Formula; Space group; System; Functional; Maximum first-shell Be–neighbour separation r_max [Å]; Relative volume change [%]
BaCaBeSb2; Cmc21; at 1.5 GPa; r2SCAN meta-GGA; 2.676; -3.420